Calculated properties

We ran hybrid DFT (HSE06) on La$_{2}$InGe [Amm2, orthorhombic] and found that its DOS near E$_{F}$ (about ±0.2 eV) is 0.793 states/eV per atom and its mean magnitude of the group velocity on the Fermi surface is 2.846 10⁵ m/s.
When Ta3Si5C8 [P3m1] is calculated with DFT-LDA, the DOS near E$_{F}$ (about ±0.4 eV) is 0.314 states/eV per atom.
When Bi substituting for Ge (site 4 of 5) in SnGe5 [P63mc] (1 in 40) is calculated with hybrid DFT (HSE06) (remark: doubtful: it includes the strain energy of another functional's geometry), the ΔE$_{sub}$ is 0.96 eV.
We ran r2SCAN+rVV10 on the (010) surface of LaCoN3 [C2/m] (8.0 Å film) and found that its conduction band minimum below the vacuum level is 2.36 eV.
We ran hybrid DFT (HSE06) on ordered In$_{0.25}$Ga$_{0.75}$P$_{0.5}$Sb$_{0.5}$ [P-4m2, tetragonal] and found that its a is 4.174 angstrom, its cell length c is 11.83 angstrom, its density is 5.071 g/cm³, its nearest-neighbor distance averaged over all atoms is 2.522 angstrom and its average distance d$_{avg}$ from P to the 4 nearest atoms is 2.503 angstrom.
When an Au$_\text{Cu}$ center (next to 2 Al, 8 Cu and 2 Ni) in NiCu$_{6}$Al [P4/mmm, tetragonal] (1 in 24) is calculated with MACE-MPA-0 (machine-learned potential), the ΔE$_{sub}$ is 0.00 eV.
We ran OFR2 on a neutral Va$_\text{Ir}$ center (site 2 of 2) in Y$_{5}$Ir$_{2}$Pb [Fmmm, orthorhombic] (32-atom cell) and found that its DOS near E$_{F}$ (about ±0.4 eV) is 0.964 states/eV per atom.
We ran optB86b-vdW on a Pt$_\text{Ir}$ center in SrLaIr$_{2}$Ga$_{2}$ [P-3m1, trigonal] (1 in 8) (remark: doubtful: it includes the strain energy of another functional's geometry) and found that its ΔE$_{sub}$ is -0.93 eV.
When the (10-10) surface of NiAs-type CoS [P63/mmc] (14.3 Å film) is calculated with HISS, the calculated VBM–CBM gap is 0.00 eV.
We ran DFT (PBEsol) on the (010) surface of CrCo$_{5}$ [Amm2, orthorhombic] (6.1 Å film) (remark: doubtful) and found that its calculated VBM–CBM gap is 0.00 eV.
When bulk Ti3Al (P63/mmc) is measured, the band gap is 0 eV (metallic, no gap). When the (10-11) surface of α2-trititanium aluminide (16.8 Å film) is calculated with r2SCAN+D3(BJ)-ATM, the calculated VBM–CBM gap is 0.00 eV.
When delta-Al$_{3}$Ni$_{2}$ is calculated with HSE12, the calculated VBM–CBM gap is 0.00 eV.
We ran DFT (PBEsol) on the (11-20) surface of Ni$_{2}$AgAl$_{3}$ [P3m1, trigonal] (5.6 Å film) and found that its vacuum work function is 4.34 eV.
When the (111) surface of Rb$_{2}$RuI$_{6}$ [Fm-3m, cubic] (6.4 Å film) is calculated with hybrid DFT (HSE06), the magnetic moment per atom is 0.22 Bohr magnetons per atom.
We ran DFT-LDA on Mn$_{2}$Ga$_{2}$S$_{5}$ [P-3m1, trigonal] (remark: not the ground state; doubtful: the moment doesn't fit the electron count, so bands are partly filled on this k-mesh) and found that its largest atomic spin magnetic moment is 4.598 μB.
We ran hybrid DFT (HSE06) on a (100)-oriented slab of BiAlO$_{3}$ (about 8 Å thick (on the ordered crystal's own axes), with Y for the outermost Bi) and found that its calculated VBM–CBM gap is 3.88 eV.
When the (11-20) surface of ScBN$_{2}$ [P3m1, trigonal] (4.6 Å film) is calculated with hybrid DFT (HSE06), the E$_{vac}$ − E$_{VBM}$ is 3.73 eV.
We ran DFT (PBEsol) on Fe$_{5}$Co$_{2}$Ni [I4/mmm, tetragonal] and found that its DOS near E$_{F}$ (about ±0.4 eV) is 0.890 states/eV per atom, its spin polarisation in the vicinity of the Fermi level is -53.07 % and its largest atomic spin magnetic moment is 2.697 μB.
When Fe$_{2}$CoB$_{2}$ [P4/mbm, tetragonal] is calculated with PET-OMat-S (machine-learned potential), the Hill-averaged shear modulus G$_{H}$ is 119.6 GPa, the modulus of elasticity (Hill average) is 306.5 GPa, the stiffness matrix element C11 is 369.1 GPa, the stiffness matrix element C12 is 129.5 GPa, the stiffness matrix element C13 is 202.4 GPa and the stiffness matrix element C33 is 298.3 GPa.
We ran hybrid DFT (HSE06) on the (100) surface of V$_{5}$Si [Cmmm, orthorhombic] (6.1 Å film) and found that its vacuum work function is 5.02 eV.
When a Fe$_\text{Rh}$ center in RhPt$_{3}$ [I4/mmm, tetragonal] (1 in 8) is calculated with MACE-MPA-0 (machine-learned potential), the ΔE$_{sub}$ is -0.86 eV.
We ran SevenNet-l3i5 (machine-learned potential) on CaHf$_{3}$N$_{4}$ [P6$_{3}$/mmc, hexagonal] and found that its bulk modulus B$_{0}$ is 204 GPa.
We ran hybrid DFT (HSE06) on a P$_\text{O}$ center (site 1 of 7) in Y$_{3}$TaO$_{7}$ [P-1, triclinic] (1 in 28) and found that its calculated widest DOS gap near the Fermi level E$_{F}$ is 1.747 eV, its calculated electronic gap between occupied and empty levels is 1.747 eV, its total spin moment m$_{s}$ of the cell is 1 μB and its largest atomic spin magnetic moment is 0.493 μB.
When Mo$_{4}$MgAl$_{19}$ [P1, triclinic] (middle pair) is calculated with PET-OMat-S (machine-learned potential), the pair association energy (negative favors association) is 0.086 eV.